Relaxed structures from a DFT study of the reaction Si-H + NH3 → Si-NH2 + H2 of one molecule with one Si-H bond in hydrogenated amorphous silicon, with 10% H (modelled as H12Si108)

They can include metastable forms, forms that only their symmetry keeps from distorting, and reference structures, such as a clean host or a free molecule. Many lattices were held, and may come from another functional. Learned potentials proposed many of the starting structures, and made any amorphous part.

A cell of the film after the reaction, with the volatile product taken out (13 H, 1 N and 108 Si atoms), relaxed in r2SCAN+rVV10:
122
Lattice="13.0923 -0.1068 0.4186 -0.1023 13.1515 -0.1951 0.4196 -0.1973 13.6696" pbc="T T T"
H 2.605 1.446 0.082
Si 6.488 7.006 0.123
H 3.625 3.189 0.339
Si 12.499 0.747 0.401
Si 2.196 5.882 0.39
H 6.332 1.569 0.536
Si 9.369 2.594 0.457
Si 12.407 4.629 0.622
Si 8.942 10.066 0.587
Si 4.607 8.384 0.663
Si 5.041 10.686 0.664
N 6.857 0.735 0.792
H 6.223 -0.057 0.862
Si 9.614 12.223 1.145
Si 11.522 2.614 1.423
Si 3.705 4.251 1.39
Si 6.008 4.955 1.372
Si 0.285 6.239 1.742
Si 3.2 11.659 1.73
Si 11.87 12.246 1.78
Si 7.998 3.779 1.927
Si 6.939 10.48 1.863
Si 7.912 7.453 2.009
Si 13.018 10.104 1.99
Si 9.407 5.705 2.073
Si 9.783 8.847 2.367
Si 11.997 8.094 2.65
Si 4.411 7.829 2.945
Si 8.169 12.069 2.933
Si 3.413 0.54 3.177
Si 6.215 6.409 3.198
Si 1.567 10.694 3.157
Si 2.926 2.933 3.327
Si 5.935 9.407 3.745
Si 11.796 2.47 3.759
Si 0.876 5.896 4.016
Si 1.313 12.877 4.003
Si 12.232 0.14 4.097
Si 7.899 2.842 4.106
Si 9.369 10.439 4.099
Si 0.71 3.528 4.265
Si 10.122 5.903 4.391
Si 7.463 0.568 4.523
Si 2.841 7.253 4.591
Si 5.145 0.044 4.839
Si 12.077 7.186 4.832
Si 10.017 3.617 4.902
Si 1.692 9.249 5.024
Si 7.812 9.083 5.193
Si 5.006 10.928 5.3
Si 10.726 11.957 5.293
Si 3.937 3.226 5.436
Si 6.462 6.016 5.485
Si 6.303 3.725 5.572
Si 8.603 7.01 5.909
Si 2.076 12.716 6.188
Si 8.873 -0.04 6.325
Si 4.406 6.75 6.432
Si 2.966 10.58 6.412
Si 3.99 1.118 6.552
Si 12.754 8.661 6.553
Si 6.515 10.072 6.857
Si 13.012 3.252 6.986
Si 10.645 3.435 7.135
Si 3.23 4.786 7.075
Si 11.718 10.779 7.076
Si 0.215 12.467 7.501
Si 9.064 1.814 7.747
Si 7.048 3.133 7.719
Si 7.999 11.585 7.725
Si 0.982 5.132 7.8
Si 5.534 8.24 8.008
Si 9.308 7.811 8.153
Si 9.754 10.172 8.304
Si 5.261 1.808 8.414
Si 13.103 7.162 8.422
Si 13.134 1.466 8.497
Si 2.54 10.082 8.718
H 4.622 6.109 8.838
Si 3.709 3.441 8.948
H 7.575 12.419 8.879
Si 10.378 4.605 9.177
Si 7.327 7.153 9.271
H 5.395 11.938 9.362
H 5.572 0.839 9.494
Si 1.737 2.338 9.504
Si 6.896 4.827 9.514
Si 11.004 6.812 9.5
Si 1.136 11.782 9.509
Si 1.429 8.177 9.639
Si 4.385 9.172 9.767
Si 9.278 1.481 10.034
Si 4.586 5.303 10.117
Si 0.854 4.407 10.171
Si 11.615 1.453 10.276
Si 5.712 10.926 10.404
H 3.773 0.209 10.502
H 7.184 10.698 10.46
Si 8.671 3.768 10.59
Si 10.08 10.694 10.561
Si 2.318 0.463 10.722
Si 3.406 7.325 10.837
Si 11.73 3.663 10.851
Si 12.361 10.969 11.144
Si 9.336 12.848 11.389
Si 7.42 7.796 11.627
H 6.354 8.838 11.794
Si 11.208 7.456 11.921
Si 13.137 8.871 11.864
Si 11.78 -0.058 12.122
Si 9.427 8.972 12.078
Si 1.582 4.37 12.422
Si 4.886 11.653 12.421
H 2.194 3.009 12.508
Si 10.035 4.002 12.464
H 5.247 -0.041 12.817
Si 2.025 0.429 13.009
Si 3.131 7.728 13.123
Si 2.687 11.432 13.208
Si 1.478 9.419 13.261
Si 10.989 5.738 13.637
Si 8.839 0.327 13.735

A cell of the film after the reaction, with the volatile product taken out (13 H, 1 N and 108 Si atoms), relaxed in r2SCAN+rVV10:
122
Lattice="13.0923 -0.1068 0.4186 -0.1023 13.1515 -0.1951 0.4196 -0.1973 13.6696" pbc="T T T"
H 2.581 1.464 0.103
Si 6.467 7.022 0.144
Si 12.475 0.765 0.418
H 3.603 3.207 0.358
Si 2.175 5.899 0.41
H 6.271 1.536 0.48
Si 9.347 2.609 0.475
Si 12.385 4.647 0.64
Si 8.92 10.083 0.607
Si 4.586 8.401 0.683
Si 5.02 10.702 0.685
N 6.831 0.751 0.808
H 6.228 -0.059 0.936
Si 9.589 12.24 1.168
Si 11.5 2.632 1.442
Si 3.683 4.268 1.41
Si 5.987 4.971 1.391
Si 0.263 6.256 1.761
Si 3.177 11.675 1.75
Si 11.846 12.265 1.797
Si 7.975 3.791 1.944
Si 6.917 10.494 1.884
Si 7.892 7.467 2.029
Si 12.994 10.121 2.008
Si 9.384 5.717 2.094
Si 9.761 8.862 2.386
Si 11.976 8.111 2.669
Si 4.389 7.843 2.965
Si 8.147 12.082 2.958
Si 3.391 0.557 3.197
Si 6.194 6.424 3.218
Si 1.543 10.711 3.176
Si 2.905 2.949 3.347
Si 11.774 2.487 3.777
Si 5.913 9.422 3.766
Si 0.855 5.913 4.034
Si 1.291 12.894 4.023
Si 12.21 0.157 4.115
Si 7.878 2.857 4.124
Si 9.349 10.452 4.12
Si 0.688 3.545 4.284
Si 10.1 5.918 4.41
Si 7.44 0.584 4.545
Si 2.819 7.269 4.611
Si 5.123 0.06 4.859
Si 9.995 3.632 4.922
Si 12.055 7.202 4.851
Si 1.669 9.265 5.043
Si 7.791 9.098 5.213
Si 4.984 10.943 5.32
Si 10.704 11.974 5.312
Si 3.915 3.242 5.456
Si 6.44 6.031 5.505
Si 6.281 3.74 5.591
Si 8.581 7.025 5.93
Si 2.053 12.732 6.207
Si 8.852 -0.023 6.345
Si 2.944 10.596 6.431
Si 4.384 6.767 6.452
Si 3.967 1.134 6.572
Si 12.732 8.677 6.572
Si 6.493 10.088 6.877
Si 12.991 3.269 7.004
Si 3.208 4.803 7.094
Si 11.696 10.796 7.096
Si 10.623 3.45 7.154
Si 0.193 12.484 7.521
Si 7.028 3.149 7.738
Si 7.977 11.602 7.745
Si 9.043 1.829 7.768
Si 0.961 5.15 7.819
Si 5.513 8.256 8.029
Si 9.286 7.827 8.173
Si 9.732 10.188 8.324
Si 5.239 1.825 8.434
Si 13.081 7.179 8.443
Si 13.116 1.484 8.516
Si 2.519 10.098 8.737
H 4.602 6.125 8.858
H 7.552 12.435 8.899
Si 3.689 3.459 8.968
Si 10.356 4.622 9.196
Si 7.306 7.169 9.291
H 5.374 11.954 9.383
H 5.55 0.857 9.515
Si 1.717 2.355 9.524
Si 6.876 4.842 9.534
Si 10.982 6.828 9.52
Si 1.116 11.798 9.528
Si 1.407 8.194 9.66
Si 4.363 9.189 9.788
Si 9.261 1.496 10.054
Si 4.566 5.321 10.137
Si 0.835 4.426 10.19
Si 11.597 1.475 10.293
Si 5.69 10.942 10.426
H 3.751 0.225 10.523
H 7.163 10.714 10.48
Si 8.65 3.783 10.61
Si 10.06 10.71 10.58
Si 2.297 0.48 10.742
Si 11.71 3.683 10.87
Si 3.384 7.342 10.857
Si 12.34 10.985 11.163
Si 9.316 12.861 11.409
Si 7.398 7.812 11.647
H 6.331 8.853 11.814
Si 11.185 7.473 11.943
Si 13.115 8.888 11.884
Si 11.759 -0.039 12.137
Si 9.405 8.99 12.097
Si 1.561 4.388 12.442
Si 4.867 11.671 12.443
H 2.17 3.026 12.528
Si 10.015 4.018 12.483
H 5.228 -0.024 12.842
Si 2.001 0.446 13.029
Si 3.11 7.745 13.144
Si 2.666 11.45 13.227
Si 1.458 9.436 13.28
Si 10.966 5.755 13.658
Si 8.815 0.342 13.753
